Computed values

crystal	space group	case	functional	calculated direct band gap [eV]
orthorhombic Al₂BP₃	Imm2	-	HSE	1.866
orthorhombic MoO₆TeZn	P2₁2₁2	two-dimensional crystal, 2 layers	sX-LDA	4.161